In3AlAs4 (P-43m), Cr on In's site, an ordered alloy by DD-RSH-CAM => nearest-neighbour distance d_NN of Cr (neighbour: As), charge 0 2.50 angstrom, distance of the Cr atom from the lattice site, charge 0 0.12 angstrom, nearest-neighbour distance d_NN of Cr (neighbour: As), charge -1 2.55 angstrom, distance of the Cr atom from the lattice site, charge -1 0.01 angstrom